First-principles data

[hybrid DFT (HSE06)] monoclinic hafnium(IV) oxide, Ni-on-Hf substitution (NiHf), charge +1, spin 1/2, about C1 symmetry, nucleus: Ni with 6 O at 1.84 to 2.06 Å, part of the defect, 1.95 Å from the atom with the most spin (remark: a lower, rearranged state exists; the ground state is unsure): spin density integrated over the atom's Voronoi cell = -0.048 electrons, spin-up minus spin-down s occupation in the atom's PAW sphere = -0.003 electrons, spin-up minus spin-down p occupation in the atom's PAW sphere = -0.005 electrons, d-projected spin magnetization within the atom's PAW sphere = -0.041 electrons
[r2SCAN on HSE06 geometries] diamond cubic elemental silicon in Fd-3m, no. 227, Zn-vacancy complex (ZnSi–VSi), charge -2, spin 1, about C3v symmetry, nucleus: Si with 3 Si at 2.37 Å, with the most spin, mean of 3 alike: spin density integrated over the atom's Voronoi cell = 0.349 electrons
[DD-PBE0 on HSE06 geometries] alpha-quartz silicon(IV) oxide in P3221, no. 154, interstitial Fe atom (Fe(i)), charge +1, spin 3/2, about C2 symmetry, nucleus: Si with 4 O at 1.60 to 1.65 Å, 3.25 Å from the atom with the most spin, mean of 2 alike: spin density integrated over the atom's Voronoi cell = 0.001 electrons
[hybrid DFT (HSE06)] 4H-SiC in P63mc, interstitial Fe, 4H polytype, charge 0, spin 1, about C3v symmetry, nucleus: Fe with 4 C at 1.83 to 2.05 Å and 6 Si at 2.21 to 2.33 Å, part of the defect and with the most spin: spin density integrated over the atom's Voronoi cell = 1.678 electrons, spin-up minus spin-down s occupation in the atom's PAW sphere = 0.008 electrons, spin-up minus spin-down p occupation in the atom's PAW sphere = 0.027 electrons, d-projected spin magnetization within the atom's PAW sphere = 1.630 electrons
[DD-PBE0 on HSE06 geometries] β-Si3N4 in P63/m, Sn on Si's site, charge -1, spin 1/2, about Cs symmetry, nucleus: Si with 4 N at 1.69 to 1.77 Å, 3.0 Å from the atom with the most spin, mean of 2 alike (remark: this charge is never the stable one): spin density integrated over the atom's Voronoi cell = 0.005 electrons